Calculated properties

formula  space group  measured  functional  remark  E_form [eV/atom]
orthorhombic Rb2TaCl3F  Immm, No. 71  -  GGA-PBEsol  -  -1.51
rhombohedral Cd7Se3Te4  R3m, No. 160  -  GGA-PBEsol  -  -0.44
Ag2BiAsO6  C2  -  GGA-PBEsol  -  -0.74
trigonal GaB2NP2  P3m1, No. 156  -  AM05  -  -0.52
Mg3Se2Te  Imm2  -  LDA  -  -1.10
tetragonal Sc2InYN4  P4mm, No. 99  -  GGA-PBEsol  -  -1.43
GaSb  P42/mnm  GaSb (F-43m): formation enthalpy = -41.8 kJ/mol (298 K)  LDA  -  -0.06
cubic Mg3ZrIr4  Im-3m, No. 229  -  HSE  doubtful: it includes the strain energy of another functional's geometry  -0.65
orthorhombic V3MoSi2  Cmmm, No. 65  -  RPA@r²SCAN  -  -0.30
orthorhombic CaLaIn4  Imm2, No. 44  -  rVV10  doubtful: it includes the strain energy of another functional's geometry  -0.43
trigonal Ga5AlN4Sb2  P3m1, No. 156  -  LDA  doubtful: it includes the strain energy of another functional's geometry  -0.45
orthorhombic Y2TiNiCu2Al3  Amm2, No. 38  -  r²SCAN  -  -0.46
Ag2BiGaO4  P-3m1  -  WC  doubtful: it includes the strain energy of another functional's geometry  -0.86
tetragonal AuPt2Zn  P4/mmm, No. 123  -  revTPSS  doubtful: it includes the strain energy of another functional's geometry  -0.25
orthorhombic Lu3ScS3O4  Amm2, No. 38  -  r²SCAN  -  -3.10
orthorhombic Cd2Pb2SSe2Te  Amm2, No. 38  -  PET-OMat-S (machine-learned potential)  -  -0.42
Ca4O4Br3Cl  Cm  -  rVV10  -  -2.29
orthorhombic Rb2AuBr3Cl  Amm2, No. 38  -  r²SCAN+rVV10  -  -1.42
monoclinic WNbS2TeSe  Pm, No. 6  -  r²SCAN+rVV10  -  -0.81
trigonal Cd2Zn2S3Se  P3m1, No. 156  -  GGA-PBEsol  -  -0.67
LaNi4Ga  Cmmm  -  LAK  doubtful: it includes the strain energy of another functional's geometry  -0.32
ZnHfN2  I41/amd  -  SCAN+rVV10  -  -1.20
hexagonal NaBrF2  P6_3/mmc, No. 194  -  GGA-PBEsol  -  -1.74
tetragonal Hf2ZrNbN4  P4mm, No. 99  -  GGA-PBEsol  -  -1.72
NiIn2  Fm-3m  -  r²SCAN  -  -0.18
Ga5NPAs3  Cm  -  r²SCAN  -  -0.38
tetragonal YTiS  P4/nmm, No. 129  -  r²SCAN  -  -1.43
tetragonal Ba2ZrS2Te2  I4/mmm, No. 139  -  r²SCAN-L  doubtful: it includes the strain energy of another functional's geometry  -1.97
Ba2SnMnO6  Fm-3m  -  r²SCAN  not the ground state  -2.47
orthorhombic FeAlGa  Fdd2, No. 43  -  SevenNet-0 (machine-learned potential)  -  -0.24
rhombohedral Y2Sc2AlN5  R3m, No. 160  -  HSE  -  -1.69
NaLi2Fe3O6  C2/m  -  GGA-PBEsol  doubtful  -1.54